Simulation summary

Within HSE06 hybrid DFT, the Na_Zn–N_O pair in wurtzite zinc oxide (P63mc, No. 186) (charge +2, spin 1, about C1 symmetry, nucleus: O with 1 N at 1.25 Å, 1 Zn at 2.11 Å and 1 Na at 2.21 Å, 1.25 Å from the atom with the most spin) is found to have a ¹⁷O principal hyperfine coupling constant (smallest in magnitude) of 28.4 MHz, an oxygen-17 hyperfine interaction tensor eigenvalue with the middle absolute value of -44.1 MHz, a largest-magnitude principal value of the ¹⁷O hyperfine tensor of -68.3 MHz and a core contribution to the ¹⁷O Fermi contact term of 45.7 MHz.
Within r2SCAN meta-GGA, α-Ga2O3 (R-3c) with Ti on 1.56% of the Ga sites (6.5×10²⁰ cm⁻³) (periodic array of neutral dopants, at the undoped r2SCAN lattice, site symmetry 1, no spin-orbit coupling) (remark: not checked against measurements; another form is close in energy, and other methods may prefer it; dopant states pin the Fermi level, so the carrier count is an estimate) is found to have a shift of the valence band maximum on doping, referenced to the host atomic cores of -0.009 eV, a spectral weight P_Km(k) of the valence band edge state of 99 %, a Ti-projected weight of the valence-band edge of 0.1 %, a VB edge exchange splitting (minority spin minus majority spin) of 0.001 eV, a change in CBM energy due to doping, with the host atom cores as reference of 0.051 eV and a band-unfolding weight of the CBM state of 99 %.
Interstitial P in ZrSiO4 (I41/amd) was studied in DD-RSH-CAM, where its shortest P–O separation, defect charge +3 equals 1.57 Å, its shortest P–O separation, defect charge -1 equals 1.85 Å, its shortest P–Si separation, defect charge -3 equals 2.15 Å and its shortest P–Si separation, defect charge -5 equals 2.17 Å.
a short-circuited Mo(110)/Hf0.5Zr0.5O2(001)/Mo(110) capacitor with a polar Pca2_1 film (8 cation planes thick, ordered alloy, bcc Mo strained to fit the film, abrupt single-domain model, polarization counted from cubic fluorite, with Pt in place of the metal of the electrode's first plane at its top interface, polarized away from the top interface, at the interface that the polarization points away from) was studied in r2SCAN+rVV10 (remark: not checked against measurements; an electrode reconstructed), where its areal density of Hf(film)–Pt(electrode) contacts equals 8.8 per nm², its shortest distance from a film hafnium atom to an electrode platinum atom equals 3.28 Å and its mean contact distance between the film's hafnium and the electrode's platinum atoms equals 3.54 Å.
Within r2SCAN ΔSCF on r2SCAN+rVV10 geometries, a Cl atom (in Cl2HSi; bonded to Si) of reacted SiHCl3 (split into Cl2HSi (on Ga and N) and Cl (on Ga)) on bare GaN (10-10) substrate (θ = 1.01 nm⁻²) (remark: its lab check passed, but had no case like this; other products may be lower) is found to have a binding energy E_b of the chlorine 2p3/2 level with respect to the vacuum level of the surface without adsorbates (calibrated to one measured line) of 204.87 eV.
the reaction CH3OH* → CH3O* + H* on Mo(321) precovered with 1.8 acac per nm² (1.67 nm² cell, acac: acetylacetonate) was studied in r2SCAN+rVV10//rev-vdW-DF2 (remark: not checked against measurements; the layer has a lower arrangement that the search missed), where its energy change of the surface reaction, each species adsorbed on its own equals -2.06 eV.
Within TASK on r2SCAN geometries, GaAlAs2 (space group P-4m2) in which Si replaces 3.12% of the Ga atoms (3.4×10²⁰ cm⁻³) (atomically ordered alloy, neutral dopants on a regular lattice, r2SCAN cell of the dopant-free crystal, SOC off) (remark: not checked against measurements) is found to have an E_c(Γ) − E_CBM in the undoped host of 0.161 eV, a doping-induced shift of the Γ valley relative to the conduction band edge of -0.004 eV, an energy of the conduction-band valley on the Γ→M line at 0.94 of its length relative to the CB minimum, undoped host of 0.354 eV and a shift on doping of the conduction valley located 0.94 of the way from Γ to M relative to the conduction band minimum of 0.008 eV.
The Ti_Si–Si_C pair in 4H-silicon carbide (lowest-energy structure taken separately for each charge) was studied in HSE06 hybrid DFT (remark: not checked against measurements), where its V_rel (q = +1, E_F = VBM) equals 17.7 Å³, its relaxation volume for q = +1, E_F at the CBM equals 18.1 Å³, its dE_f/dε_∥ ((001) biaxial strain, tension positive, charge state +1, E_F = E_VBM) equals -712 meV/% and its formation energy change per unit tensile strain under [100] uniaxial stress, q = +1, E_F at the valence band maximum equals -281 meV/%.
Within PBEsol ΔSCF on HSE06 geometries, an O atom (bonded to 1 H at 0.97 Å, 1 Si at 1.69 Å and 1 Ga at 1.95 Å; bonded to the added H; 2.9 Å into the amorphous SiO2 from the interface at the N face (000-1) of GaN) at interstitial H (charge +1; 3.4 Å into the amorphous SiO2 from the interface at the N face (000-1) of GaN) in a stack of SiO2/GaN stack with interfaces on the polar GaN faces (remark: atoms' shifts narrowly missed their lab check; one small model of the interface) is found to have an O 1s binding energy shift with respect to the same atom without the defect of 3.63 eV, an initial-state component of the O 1s CLS vs. the same atom in the defect-free cell of 3.13 eV and an O 1s ΔBE, final-state part (with defect minus without, same atom) of 0.50 eV.
Within HSE06 hybrid DFT, wurtzite GaN with Sr on 25% of the cation sites and Si on 25% of the cation sites (stress-free, one quasi-random Ga24Sr12Si12N48 cell, single domain) (remark: the same calculation in r2SCAN+rVV10 missed its lab check) is found to have a d31 of -2.1 pm/V and a d15 of 0.0 pm/V.
Within PBEsol + dilute-defect thermodynamics, MoSi2 (I4/mmm) (0.2 at.% excess Mo) (remark: the same calculation in r2SCAN missed its lab check on diffusion in compounds; may not be converged with the cell's size) is found to have an effective activation energy for Si-vacancy-mediated diffusion in the basal plane at 300 °C (formation + migration) of 1.58 eV, an E_a = E_f + E_m for diffusion in the ab plane mediated by Mo antisite-vacancy pairs at 300 °C, effective value of 1.25 eV and an in-plane (basal) effective diffusion activation energy for interstitial Si at 300 °C, sum of formation and migration energies of 6.89 eV.
H scission step SiH2OC(CH3)(CHC(CH3)(O))* → SiHOC(CH3)(CHC(CH3)(O))* + H* on the (100) facet of Rh was studied in r2SCAN+rVV10//rev-vdW-DF2 (remark: not checked against measurements), where its energy change of the surface reaction, each species adsorbed on its own equals -1.15 eV.
Within transition-state theory on rev-vdW-DF2//r2SCAN+rVV10, the reaction Ga-O-H* + AlMe3 → Ga-O-AlMe2* + CH4 (next cycle's ligand exchange; following O-H* + GaMe3 → O-GaMe2* + CH4 and then O-GaMe2* + H2O → O-GaMe(OH)* + CH4 and then O-GaMe(OH)* + H2O → O-Ga(OH)2* + CH4; the grafted Ga is bonded to one O and one OH of the surface) on OH-terminated α-cristobalite SiO2(101) with 4.9 OH nm⁻² as single silanols (slab area 1.63 nm² per cell) (remark: r2SCAN+rVV10 missed its lab check on barriers; the starting surface has a lower form) is found to have a log10 reaction rate (s⁻¹ per free site, from the gas, 1 Torr, 300 °C) of 4.4, a log10 reaction rate (s⁻¹ per free site, from the gas, 1 Torr, 400 °C) of 3.7, a log10 k for the surface reaction of the adsorbed reactant (k in s⁻¹, 100 °C) of 4.3, a log10 k for the surface reaction of the adsorbed reactant (k in s⁻¹, 200 °C) of 6.1, a log10 k for the surface reaction of the adsorbed reactant (k in s⁻¹, 300 °C) of 7.3 and a log10 k for the surface reaction of the adsorbed reactant (k in s⁻¹, 400 °C) of 8.2.
lithium-doped Hf0.5Zr0.5O2 in the polar Pca2_1 phase, Li on 6.25% of cation sites with compensating V_O on 4.69% of O sites (stress-free, one Hf15Zr15Li2O61 SQS, monodomain, 1 = long axis, 3 = polarization direction with fluorite as the nonpolar reference) was studied in HSE06 hybrid DFT (remark: not checked against measurements; the polar phase is strongly distorted), where its elastic modulus C11 equals 278 GPa, its elastic modulus C22 equals 379 GPa, its elastic modulus C33 equals 390 GPa, its elastic modulus C23 equals 125 GPa, its elastic modulus C13 equals 86 GPa and its elastic modulus C12 equals 117 GPa.
Zn(C2H5)–acac bond cleavage in Zn(C2H5)(acac)*, leaving Zn(C2H5)* and acac*, on Co(0001) (acac: acetylacetonate) was studied in harmonic transition-state theory on rev-vdW-DF2 (remark: this method missed its lab check on barriers; a bond is so stretched that an adsorbate may be little more than its pieces; the path may not begin at the reactant's pose; no saddle, as the path falls straight to the products), where its log10(k_1/s⁻¹), forward step, T = 200 °C equals 12.3, its log10(k_1/s⁻¹), forward step, T = 300 °C equals 12.2 and its log10(k_1/s⁻¹), forward step, T = 400 °C equals 12.2.
Within r2SCAN meta-GGA, I trapped at a vacancy of Ti in TiAlN2 (I41/amd) (I next to 6 N and 3 Ti, one Al atom moved from its own site to a site of Ti) is found to have an I LVM energy (lowest of 3 modes, fixed host) of 22 meV, a ħω_2 of I in the frozen host (ω_1 ≤ ω_2 ≤ ω_3) of 26 meV and a highest vibrational mode energy ħω of I (host atoms fixed) of 27 meV.